First-principles data

Compound  Case  Functional  Shortest bond from adsorbate Zr to surface Ru [Å]
ZrCl4 on Ru(0001) precovered with 0.25 ML O in hcp sites, (2×2) cell  coverage 0.99 per nm², intact  rev-vdW-DF2  2.75